Calculated properties

## FeNi3 (C2/m), (20-1) surface, ending in half a plane of Fe over Ni
r²SCAN results
mean of the two principal surface stresses (tension positive): 1.9 N/m

## monoclinic TaMnO4(011) surface (No. 13), top layer O, then Mn
r2SCAN+U results
mean of the two principal surface stresses (tension positive): 0.1 N/m

## MnP-type RhSb(011) surface, top layer Sb, then Rh
r²SCAN results
mean of the two principal surface stresses (tension positive): 1.5 N/m

## Li3AuS2 (Ibam), (121) surface, ending in half a plane of Au over Li
r²SCAN results
mean of the two principal surface stresses (tension positive): 0.0 N/m

## rhombohedral CaSr8Ba4(0001) surface (No. 166), top layer half a plane of Ca, then Sr
r²SCAN results
mean of the two principal surface stresses (tension positive): 0.0 N/m

## orthorhombic Ir2Y3Ge3(100) surface (No. 63), top layer Ir2Y3Ge3, then Ir2Y3Ge3
r²SCAN results
mean of the two principal surface stresses (tension positive): 2.0 N/m

## tetragonal TaCo2LaBa2O8(001) surface (No. 123), top layer half a plane of La, then 2 O
r²SCAN results
remark: The ionisation energy lies outside the usual range, so it may be wrong
mean of the two principal surface stresses (tension positive): -0.4 N/m

## tetragonal AgMg3Ca4(104) surface (No. 123), top layer AgMg3Ca4, then AgMg3Ca4
r²SCAN results
mean of the two principal surface stresses (tension positive): 0.1 N/m

## orthorhombic ordered Cd0.5Zn0.5Se(100) surface (No. 31), top layer CdZnSe2, then CdZnSe2
r2SCAN+rVV10 results
mean of the two principal surface stresses (tension positive): 0.4 N/m

## Ba3Al2Sn2 (Immm), (013) surface, ending in half a plane of Ba over Sn
r²SCAN results
mean of the two principal surface stresses (tension positive): 0.1 N/m

## cubic AuMn3N(110) surface (No. 221), top layer half a plane of Mn, then MnAuN
r²SCAN results
mean of the two principal surface stresses (tension positive): 0.4 N/m

## TiAuGa2 (P4/mmm), (001) surface, ending in half a plane of Ga over TiAu
r²SCAN results
mean of the two principal surface stresses (tension positive): 1.0 N/m

## orthorhombic MoHfSi(101) surface (No. 62), top layer HfSi, then Hf
r²SCAN results
mean of the two principal surface stresses (tension positive): 1.1 N/m

## CaMg4Au (Pmma), (100) surface, ending in half a plane of Mg over Mg and CaMgAu
r²SCAN results
mean of the two principal surface stresses (tension positive): 0.4 N/m

## rhombohedral Pd4Zr3(14-50) surface (No. 148), top layer Pd, then Zr
r²SCAN results
mean of the two principal surface stresses (tension positive): 2.8 N/m

## monoclinic La4B2CI5(100) surface (No. 12), top layer 2 I, then LaI2
r2SCAN+rVV10 results
mean of the two principal surface stresses (tension positive): 0.0 N/m